crystal, system, theory, remark, result
a-In–Ga–Zn–O with cation ratio In:Ga:Zn = 3:1:1, "O atom (bonded to 2 In and 1 Ga; 1.59 Å from the defect) at interstitial H (charge -1; as a hydroxyl; nearest metals Ga at 2.4 Å, Zn at 2.5 Å, In at 2.6 Å, In at 2.8 Å and In at 2.9 Å)", HSE06 on r²SCAN geometries, "such values missed their lab check; a learned potential made the glass; it may ionize in a larger cell; metals trap two of the electrons, and in HSE06 such forms are almost never as stable as charge +1; includes a lasting rearrangement of the glass", ¹⁷O quadrupolar coupling constant C_Q 2.92 MHz
amorphous In-Ga-Zn oxide (In:Ga:Zn = 1:2:1), "O atom (bonded to 1 In and 2 Ga; 3.08 Å from the defect) at an O vacancy (charge +2; the missing O was bonded to 1 In, 1 Ga and 1 Zn; nearest metals In at 2.1 Å, Zn at 2.3 Å, Ga at 2.6 Å, Ga at 3.7 Å and Ga at 3.9 Å)", r2SCAN meta-GGA, such values missed their lab check; a learned potential made the glass, ¹⁷O quadrupolar coupling constant C_Q 4.93 MHz; asymmetry parameter η of the electric field gradient tensor 0.47
a-In–Ga–Zn–O with cation ratio In:Ga:Zn = 1:4:1, "O atom (bonded to 1 In, 1 Ga and 1 Zn; 3.86 Å from the defect) at an O vacancy (charge +2; the missing O was bonded to 3 Ga; nearest metals Ga at 1.7 Å, Ga at 2.3 Å, Ga at 2.3 Å, Ga at 3.4 Å and Ga at 3.6 Å)", r2SCAN meta-GGA, such values missed their lab check; a learned potential made the glass, ¹⁷O quadrupolar coupling constant C_Q 5.32 MHz; asymmetry parameter η of the electric field gradient tensor 0.28
amorphous ternary oxide containing indium and zinc in a mole ratio of 1 to 5, "O atom (bonded to 2 In and 2 Zn at 1.91 to 2.20 Å), no defects, quench #4", HSE06 on r²SCAN geometries, "such values missed their lab check; a learned potential made the glass; the sign means little, as η is near 1", ¹⁷O quadrupolar coupling constant C_Q 1.33 MHz